[Co(H2O)6]³⁺ + NO3⁻ ⇌ [Co(NO3)(H2O)5]²⁺ + H2O in water (ligand, in any protonation state: nitrate) was studied in PBE0-D3(BJ)/SMD//B3LYP-D4 with 12 explicit outer waters (remark: the same calculation in ωB97M-V/SMD missed its lab check; the method's mean absolute error on like measurements is 2.2 log units), where its binding constant expressed as log10 K at 25 °C equals 2.3.
Within r²SCAN-D4/SMD//B3LYP-D4 with 12 explicit outer waters, the aqueous equilibrium [TiCl(H2O)5]³⁺ + Cl⁻ ⇌ [TiCl2(H2O)4]²⁺ + H2O (remark: the same calculation in ωB97M-V/SMD missed its lab check; the method's mean absolute error on like measurements is 1.9 log units) is found to have a binding constant expressed as log10 K at 25 °C of -5.2.
Within ωB97M-V/C-PCM//B3LYP-D4 with no outer waters, the aqueous equilibrium [Zn(H2O)6]²⁺ + C7H5N2⁻ ⇌ [Zn(C7H6N2)(OH)(H2O)2]⁺ + 3 H2O (ligand, in any protonation state: benzimidazole) (remark: the same calculation in ωB97M-V/SMD missed its lab check) is found to have a binding constant expressed as log10 K at 25 °C of 13.3.
the aqueous equilibrium [Ga(H2O)6]³⁺ + C6H5O3⁻ ⇌ [Ga(C6H5O3)(H2O)4]²⁺ + 2 H2O (ligand, in any protonation state: maltolate) was studied in ωB97M-V/SMD//B3LYP-D4 with no outer waters (remark: this method missed its lab check; the method's mean absolute error on like measurements is 8.1 log units), where its binding constant expressed as log10 K at 25 °C equals 26.9 and its standard free energy of reaction (ΔG°_r, 25 °C) equals -153.8 kJ mol⁻¹.
the complexation equilibrium [Pt(H2O)4]²⁺ + Cl⁻ ⇌ [PtCl(H2O)3]⁺ + H2O in water was studied in ωB97M-V/C-PCM//B3LYP-D4 with no outer waters (remark: the same calculation in ωB97M-V/SMD missed its lab check), where its binding constant expressed as log10 K at 25 °C equals 18.5.
Within r²SCAN-D4/SMD//B3LYP-D4 with no outer waters, the ligand substitution reaction [Ga(H2O)6]³⁺ + C7H6N2 → [Ga(C7H6N2)(H2O)5]³⁺ + H2O in water (ligand, in any protonation state: benzimidazole) (remark: the same calculation in ωB97M-V/SMD missed its lab check; the method's mean absolute error on like measurements is 8.8 log units) is found to have a binding constant expressed as log10 K at 25 °C of 4.8.
the conversion of aqueous [Mn(H2O)6]²⁺ to [Mn(H2PO4)(H2O)5]⁺ by uptake of H2PO4⁻ and loss of H2O (ligand, in any protonation state: phosphate) was studied in ωB97M-V/SMD//B3LYP-D4 with no outer waters (remark: this method missed its lab check; the method's mean absolute error on like measurements is 8.1 log units), where its binding constant expressed as log10 K at 25 °C equals 5.3 and its standard free energy of reaction (ΔG°_r, 25 °C) equals -30.5 kJ mol⁻¹.
Within ωB97M-V/C-PCM//B3LYP-D4 with no outer waters, the aqueous equilibrium [Pb(NO3)(H2O)4]⁺ + NO3⁻ ⇌ [Pb(NO3)2(H2O)2] + 2 H2O (ligand, in any protonation state: nitrate) (remark: the same calculation in ωB97M-V/SMD missed its lab check; a structure keeps a stray imaginary mode) is found to have a binding constant expressed as log10 K at 25 °C of 7.7.
Within ωB97M-V/SMD//B3LYP-D4 with no outer waters, [Al(H2O)6]³⁺ + H3SiO4⁻ ⇌ [Al(H3SiO4)(H2O)5]²⁺ + H2O in water (ligand, in any protonation state: silicate) (remark: this method missed its lab check; the method's mean absolute error on like measurements is 8.1 log units) is found to have a binding constant expressed as log10 K at 25 °C of 19.7 and a standard free energy of reaction (ΔG°_r, 25 °C) of -112.3 kJ mol⁻¹.
the complexation equilibrium [MoCl(H2O)5]²⁺ + Cl⁻ ⇌ [MoCl2(H2O)4]⁺ + H2O in water was studied in LC-ωPBE-D3(BJ)/SMD//B3LYP-D4 with no outer waters (remark: the same calculation in ωB97M-V/SMD missed its lab check; the method's mean absolute error on like measurements is 8.8 log units), where its binding constant expressed as log10 K at 25 °C equals 11.6.
Within PBE0-D3(BJ)/SMD//B3LYP-D4 with no outer waters, the aqueous equilibrium [Bi(NH3)2(H2O)6]³⁺ + NH3 ⇌ [Bi(NH3)3(H2O)3]³⁺ + 3 H2O (remark: the same calculation in ωB97M-V/SMD missed its lab check; the method's mean absolute error on like measurements is 8.8 log units) is found to have a binding constant expressed as log10 K at 25 °C of 6.5.
the aqueous equilibrium [In(H2O)6]³⁺ + C7H5N2⁻ ⇌ [In(C7H6N2)(OH)(H2O)4]²⁺ + H2O (ligand, in any protonation state: benzimidazole) was studied in PBE0-D3(BJ)/SMD//B3LYP-D4 with no outer waters (remark: the same calculation in ωB97M-V/SMD missed its lab check; the method's mean absolute error on like measurements is 8.8 log units), where its binding constant expressed as log10 K at 25 °C equals 21.5.
Within ωB97M-V/SMD//B3LYP-D4 with 12 explicit outer waters plus a DLPNO-CCSD(T) correction found without them, the ligand substitution reaction [Ga(H2O)6]³⁺ + NH2OH → [Ga(NH2OH)(H2O)5]³⁺ + H2O in water (ligand, in any protonation state: hydroxylamine) (remark: the same calculation in ωB97M-V/SMD missed its lab check; the method's mean absolute error on like measurements is 2.3 log units) is found to have a binding constant expressed as log10 K at 25 °C of 3.2.
the displacement of 2 H2O from [Zn(H2O)6]²⁺(aq) by C6H5O3⁻(aq) to form [Zn(C6H5O3)(H2O)4]⁺(aq) (ligand, in any protonation state: maltolate) was studied in r²SCAN-D4/SMD//B3LYP-D4 with no outer waters (remark: the same calculation in ωB97M-V/SMD missed its lab check; the method's mean absolute error on like measurements is 8.8 log units), where its binding constant expressed as log10 K at 25 °C equals 14.5.
Within ωB97M-V/SMD//B3LYP-D4 with 12 explicit outer waters, the complex formation equilibrium [Sc(H2O)7]³⁺ + C4H4O6²⁻ ⇄ [Sc(C4H4O6)(H2O)4]⁺ + 3 H2O in aqueous medium (ligand, in any protonation state: L-tartrate) (remark: this method missed its lab check; the method's mean absolute error on like measurements is 1.8 log units) is found to have a binding constant expressed as log10 K at 25 °C of 7.3 and a standard free energy of reaction (ΔG°_r, 25 °C) of -41.6 kJ mol⁻¹.
Within ωB97M-V/SMD//B3LYP-D4 with 12 explicit outer waters, the conversion of aqueous [Ru(H2O)6]²⁺ to [Ru(C2H2N3)(H2O)5]⁺ by uptake of C2H2N3⁻ and loss of H2O (ligand, in any protonation state: 1,2,4-triazole) (remark: this method missed its lab check; the method's mean absolute error on like measurements is 1.8 log units; a structure keeps a stray imaginary mode) is found to have a binding constant expressed as log10 K at 25 °C of 12.1 and a standard free energy of reaction (ΔG°_r, 25 °C) of -68.9 kJ mol⁻¹.
Within ωB97M-V/SMD//B3LYP-D4 with 12 explicit outer waters plus a DLPNO-CCSD(T) correction found without them, the aqueous equilibrium [Ga(H2O)6]³⁺ + C3H3N2⁻ ⇌ [Ga(C3H4N2)(OH)(H2O)4]²⁺ + H2O (ligand, in any protonation state: imidazole) (remark: the same calculation in ωB97M-V/SMD missed its lab check; the method's mean absolute error on like measurements is 2.3 log units) is found to have a binding constant expressed as log10 K at 25 °C of 18.7.
Within r²SCAN-D4/SMD//B3LYP-D4 with 12 explicit outer waters, [CrF4(H2O)2]⁻ + F⁻ = [CrF5(H2O)]²⁻ + H2O (aqueous) (remark: the same calculation in ωB97M-V/SMD missed its lab check; the method's mean absolute error on like measurements is 1.9 log units) is found to have a binding constant expressed as log10 K at 25 °C of -2.0.
the formation of [Cu(CO3)(H2O)2]⁻ from [Cu(H2O)4]⁺ and CO3²⁻ in aqueous solution with release of 2 H2O (ligand, in any protonation state: carbonate) was studied in ωB97M-V/C-PCM//B3LYP-D4 with no outer waters (remark: the same calculation in ωB97M-V/SMD missed its lab check), where its binding constant expressed as log10 K at 25 °C equals 18.2.
Within ωB97M-V/C-PCM//B3LYP-D4 with no outer waters, the aqueous equilibrium [Ru(H2O)6]³⁺ + C10H12N2O8⁴⁻ ⇌ [Ru(C10H12N2O8)(H2O)]⁻ + 5 H2O (ligand, in any protonation state: ethylenediaminetetraacetate) (remark: the same calculation in ωB97M-V/SMD missed its lab check) is found to have a binding constant expressed as log10 K at 25 °C of 99.8.
the ligand substitution reaction [V(H2O)6]³⁺ + NH3 → [V(NH3)(H2O)5]³⁺ + H2O in water was studied in LC-ωPBE-D3(BJ)/SMD//B3LYP-D4 with no outer waters (remark: the same calculation in ωB97M-V/SMD missed its lab check; the method's mean absolute error on like measurements is 8.8 log units), where its binding constant expressed as log10 K at 25 °C equals 7.0.
the aqueous equilibrium [Ni(SO4)(H2O)5] + SO4²⁻ ⇌ [Ni(SO4)2(H2O)4]²⁻ + H2O (ligand, in any protonation state: sulfate) was studied in PBE0-D3(BJ)/SMD//B3LYP-D4 with no outer waters (remark: the same calculation in ωB97M-V/SMD missed its lab check; the method's mean absolute error on like measurements is 8.8 log units), where its binding constant expressed as log10 K at 25 °C equals 7.9.
Within ωB97M-V/C-PCM//B3LYP-D4 with no outer waters, the formation of [Cu(SO3)(H2O)]⁻ from [Cu(H2O)4]⁺ and SO3²⁻ in aqueous solution with release of 3 H2O (ligand, in any protonation state: sulfite) (remark: the same calculation in ωB97M-V/SMD missed its lab check) is found to have a binding constant expressed as log10 K at 25 °C of 14.1.
the ligand substitution reaction [In(H2O)6]³⁺ + C2H3N → [In(C2H3N)(H2O)5]³⁺ + H2O in water (ligand, in any protonation state: acetonitrile) was studied in r²SCAN-D4/SMD//B3LYP-D4 with no outer waters (remark: the same calculation in ωB97M-V/SMD missed its lab check; the method's mean absolute error on like measurements is 8.8 log units), where its binding constant expressed as log10 K at 25 °C equals -1.3.